1. CoSeS (P3m1): LDA average DOS within approximately ±0.2 eV of the Fermi level 0.665 states/eV per atom, mean Fermi speed 4.136 10⁵ m/s
2. SnSeTe (C2/m), (110) surface, 11.4 Å film: PBEsol average DOS within approximately ±0.2 eV of the Fermi level 0.388 states/eV per atom
3. PtScMg, slab cut parallel to the (001) plane, ~8 Å thick, indexed on the ordered crystal's axes: PBEsol average DOS within approximately ±0.2 eV of the Fermi level 0.697 states/eV per atom
4. CaRuB (P4/nmm), (100) surface, 9.9 Å film: PBEsol average DOS within approximately ±0.2 eV of the Fermi level 0.570 states/eV per atom
5. AlZn₄La₅ (P4/mmm): PBEsol average DOS within approximately ±0.2 eV of the Fermi level 1.017 states/eV per atom, VRH shear modulus G 26.83 GPa, E_Hill 68.72 GPa, C11 71.79 GPa, C12 41.27 GPa, C13 42.76 GPa
6. PdV (P4/nmm): PBEsol+SOC average DOS within approximately ±0.2 eV of the Fermi level 1.026 states/eV per atom
7. Ni₄Co₃Fe₂ (C2/m), (100) face, d_slab = 10.0 Å: TM average DOS within approximately ±0.2 eV of the Fermi level 0.950 states/eV per atom, spin polarisation near the Fermi level -65.74 %, maximum spin magnetic moment on a single atom 2.798 Bohr magnetons
8. Pd₂Nb (Immm), (010) face, d_slab = 5.9 Å: HSE03 average DOS within approximately ±0.2 eV of the Fermi level 0.824 states/eV per atom